DFT results

a substrate-free HfO2 film 6 cation layers thick, cut parallel to the (001) plane of the antipolar Pbca crystal (hkl in the 10.0 × 5.2 × 5.0 Å cell setting, 2 H2O/52 Å² adsorbed on each face) was studied in one-shot HSE06 on r2SCAN+rVV10 orbitals and geometries (remark: not checked against measurements; sensitive to the arrangement of H; the k-mesh can miss a band edge), where its electron affinity χ referenced to the bulk CBM on the side with the higher vacuum level equals 2.10 eV and its electron affinity from the bulk CBM at the surface with the lower vacuum level equals 1.71 eV.